Formula	Symmetry	Case	Theory	Result
NbMo$_{2}$RuN$_{4}$	P3m1	neutral missing niobium atom, 32 atoms per supercell	DFT (PBEsol)	electronic density of states near the Fermi level (within about 0.4 eV) 0.545 states/eV per atom
AgGa$_{2}$AsSe$_{2}$	I$\bar{4}$m2	-	HSE06 hybrid DFT	theoretical largest energy gap near the Fermi level 0.891 eV; theoretical energy of the lowest unoccupied state relative to the highest occupied state 0.891 eV
Y$_{3}$PdCu$_{2}$	P4/mmm	(110) surface, thickness t = 9.7 Å	rVV10	work function φ 3.50 eV
bismuth oxide	Pbcn	(010) surface, thickness t = 5.2 Å	DFT-LDA	VBM depth below vacuum 5.29 eV